| compound | symmetry | case | method | remark | result |
|---|---|---|---|---|---|
| cyclo[CCHCHCHCH]* + * → cyclo[CCCHCHCH]* + H* over Ru(10-11) | - | - | RPBE//rev-vdW-DF2 | not checked against measurements | reaction energy (each species adsorbed separately) -0.08 eV |
| reaction Mo(NH2)(Cp)* → Mo(Cp)* + NH2* on Mo/N-terminated β-Mo2N(001) | - | - | rev-vdW-DF2 | this method missed its lab check | activation barrier from the adsorbed reactant 0.99 eV |
| Si-doped InP (F-43m, 6.25% of In sites substituted, 1.2×10²¹ cm⁻³) | - | periodic doping, neutral charge state, lattice vectors held at pristine r2SCAN+rVV10 values, SOC off | HSE06 on r2SCAN geometries | not checked against measurements | shift of the valence band edge on doping (aligned at the host's cores) -0.110 eV; spectral weight kept by the valence band edge 93 %; share of the valence band edge on Si 0.6 %; shift of the conduction band edge on doping (aligned at the host's cores) -0.230 eV; spectral weight kept by the conduction band edge 94 %; share of the conduction band edge on Si 3.7 % |
| the gas-phase dissociative ionization e⁻ + NClBr → NBr + Cl⁺ + 2 e⁻ | - | - | B2GP-PLYP-D3(BJ)//ωB97X-D3(BJ) | not checked against measurements | thermochemical threshold energy at 0 K 14.86 eV |
| diamond-cubic germanium | Fd-3m, #227 | Si–N defect pair (Si_Ge–N_Ge), spin magnetic moments of 1 and 0 μB in charge states 0 and -1, respectively | HISS | such values missed their lab check | vertical emission energy if radiative (electron capture at charge 0) 0.20 eV; vertical photoionization energy (electron release from charge -1) 0.91 eV; vertical emission energy if radiative (hole capture at charge -1) 0.15 eV; vertical photoionization energy (hole release from charge 0) 0.86 eV |
| gas-phase dissociation Co(CO)(NO)(NCMe)⁺ → Co(NO)(NCMe) + CO⁺ | - | NCMe: acetonitrile | ωB97M-V//ωB97X-D3(BJ) | not checked against measurements; spin-contaminated | dissociation energy at 0 K 9.04 eV |
| the reactant complex of the gas-phase reaction NH3 + Si(OH)3(Si(OH)3) → SiH(OH)3 + Si(OH)3(NH2) | - | singlet; second reactant: a molecular model of an oxygen vacancy, which is an Si-Si bond; surface modeled: silica | ωB97X-D3(BJ) | - | entropy at 298 K and 1 bar relative to the separated reactants -130.8 J/(mol K); total Hirshfeld charge on the first reactant's atoms 0.12 e |
| gaseous BCl2I | - | name: dichloroiodoborane | ωB97X-D3(BJ) | - | harmonic wavenumber (mode 1 of 6 in ascending order) 183 cm-1; harmonic wavenumber (mode 2 of 6 in ascending order) 203 cm-1; harmonic wavenumber (mode 3 of 6 in ascending order) 389 cm-1; harmonic wavenumber (mode 4 of 6 in ascending order) 410 cm-1; harmonic wavenumber (mode 5 of 6 in ascending order) 871 cm-1; harmonic wavenumber (mode 6 of 6 in ascending order) 982 cm-1 |
| α-cristobalite SiO2(101) with 4.9 Q3 silanols per nm² | - | etch step (*O)2(*S)SiF + HF(g) + H2O(g) → (*O)(*S)SiF2 + *OH + H2O(g) (HF breaking the Si-O back bond, with H2O as the proton's relay; S in place of one of the site's O neighbours), lateral cell area of 1.63 nm² | HSE06-D3(BJ)//r2SCAN+rVV10 | not checked against measurements | co-adsorption energy of both molecules before reaction (negative if bound) -1.19 eV; reaction energy (from the separated reactants to the separated products) 0.18 eV; reaction energy (from the separated reactants to the separated products, at the best site found) -0.21 eV; reaction energy (from the separated reactants to the adsorbed products, before desorption) -0.19 eV |
| Σ33 (118)[1-10] symmetric tilt grain boundary in bcc W | - | - | LAK + Landauer transport | the same calculation in r2SCAN missed its lab check | specific resistance 1.11 fΩ m²; mean electron reflection probability 46.2 %; Landauer conductance per area 0.4176 ×10¹⁵ S/m² |
| amorphous GeO2 | - | reaction Ge-O + HF → Ge-F + H-O of one molecule with one Ge-O bond, lowest found in a search over such bonds | r2SCAN+rVV10 | barely checked against measurements; a learned potential made the glass; probably about 0.2 eV too low, to judge by coupled cluster on molecules; the attacked bond doesn't fully break | transition-state energy (relative to the free gas and the empty glass) -0.28 eV |
| diamond cubic silicon | Fd-3m, #227 | As interstitial defect (As_i), spin magnetic moments of 0 and 1 μB in charge states +1 and 0, respectively | DD-r2SCAN | such values missed their lab check | relaxation energy (charge +1, from the geometry of charge 0) 0.26 eV; relaxation energy (charge 0, from the geometry of charge +1) 0.34 eV |